{"formula": "PdSeS", "sg": "Pca21", "case": "(100) surface, 11.7 Å film", "xc": "WC", "valence band maximum below the vacuum level [eV]": 5.0}
{"formula": "In2Ga3PAs4", "sg": "R3m", "case": "(11-20) surface, 6.1 Å film", "xc": "r2SCAN", "valence band maximum below the vacuum level [eV]": 5.3}
{"formula": "InSbSe3", "sg": "R3m", "case": "free-standing 2D crystal, 2L", "xc": "MS2", "remark": "doubtful", "valence band maximum below the vacuum level [eV]": 4.9}
{"formula": "ordered Mg0.5Zn0.5S(11-20) surface", "sg": "R3m", "case": "5.8 Å thick film", "xc": "PBEsol", "valence band maximum below the vacuum level [eV]": 6.1}
{"formula": "InGaSSe", "case": "point defect Te(Se) in a sheet, 1 of 9 replaced", "xc": "HSEsol", "remark": "doubtful", "valence band maximum below the vacuum level [eV]": 6.5}
{"formula": "chalcopyrite CdSnAs2(1 1 0) surface", "case": "8.6 Å thick film", "xc": "PBEsol", "valence band maximum below the vacuum level [eV]": 4.9}
{"formula": "Mo4TeSeS6", "case": "sheet", "xc": "HSE03", "remark": "doubtful", "valence band maximum below the vacuum level [eV]": 5.7}
{"formula": "Bi2O2Se(1 0 1) surface", "sg": "I4/mmm", "case": "3.7 Å thick film", "xc": "PBEsol", "valence band maximum below the vacuum level [eV]": 5.1, "lab value": "Bi2O2Se (I4/mmm): ionisation energy = 5.1 eV (n-type, valence band level)"}
{"formula": "GaAlO3", "sg": "R3c", "case": "(11-20) surface, 9.9 Å film", "xc": "PBE", "valence band maximum below the vacuum level [eV]": 7.1}
{"formula": "BiInSe3", "sg": "R3m", "case": "free-standing 2D crystal, 2L", "xc": "RPBE+D3(BJ)", "remark": "doubtful", "valence band maximum below the vacuum level [eV]": 5.2}
{"formula": "H2CrO2", "sg": "Cmc2_1", "case": "free-standing 2D crystal, 2L", "xc": "vdW-DF-cx", "remark": "not the ground state", "valence band maximum below the vacuum level [eV]": 2.6}
{"formula": "Al2NP(11-20) surface", "sg": "P3m1", "case": "7.0 Å thick film", "xc": "PBE", "valence band maximum below the vacuum level [eV]": 5.3}
{"formula": "ordered Mg0.5Zn0.5O(10-10) surface", "sg": "R-3m", "case": "5.3 Å thick film", "xc": "PBE", "valence band maximum below the vacuum level [eV]": 4.9}
{"formula": "BiSb3Se3Te3", "sg": "Pm", "case": "free-standing 2D crystal, 3L", "xc": "revPBE+D3(BJ)", "remark": "doubtful", "valence band maximum below the vacuum level [eV]": 4.3}
{"formula": "theta-Al2O3(1 0 0) surface", "case": "22.9 Å thick film", "xc": "LDA", "valence band maximum below the vacuum level [eV]": 7.1}
{"formula": "rock-salt YN(0 0 1) surface", "sg": "Fm-3m", "case": "22.1 Å thick film", "xc": "r2SCAN", "valence band maximum below the vacuum level [eV]": 3.4}
{"formula": "wurtzite CdTe", "sg": "P63mc", "case": "(11-20) surface, 9.2 Å film", "xc": "SCAN", "valence band maximum below the vacuum level [eV]": 5.6, "lab value": "CdTe (F-43m): ionisation energy = 5.8 eV"}
{"formula": "CuGaBr4", "sg": "P2/m", "case": "free-standing 2D crystal, 3L", "xc": "HSE06", "valence band maximum below the vacuum level [eV]": 6.3}
{"formula": "3C-SiC(1 1 0) surface", "sg": "F-43m", "case": "13.9-Å-thick slab passivated with hydrogen", "xc": "PBEsol", "valence band maximum below the vacuum level [eV]": 5.1}
{"formula": "AlB3N4", "case": "free-standing 2D crystal", "xc": "rVV10", "valence band maximum below the vacuum level [eV]": 5.6}
{"formula": "InGaPAs", "sg": "R3m", "case": "(11-20) surface, 12.4 Å film", "xc": "HSE06@PBE", "valence band maximum below the vacuum level [eV]": 5.4}
{"formula": "CdI2-type HfSe2", "case": "free-standing 2D crystal, 4L", "xc": "PBE+D3(BJ)", "valence band maximum below the vacuum level [eV]": 5.4}
{"formula": "HfO2", "case": "(001)-cut slab, ~8 Å thick, outermost Hf replaced by Si", "xc": "HSE06@PBE", "valence band maximum below the vacuum level [eV]": 8.6}
{"formula": "Cu2WS2Se2", "sg": "Fmm2", "case": "free-standing 2D crystal, 2L", "xc": "PBE+D3(BJ)", "remark": "doubtful", "valence band maximum below the vacuum level [eV]": 5.1}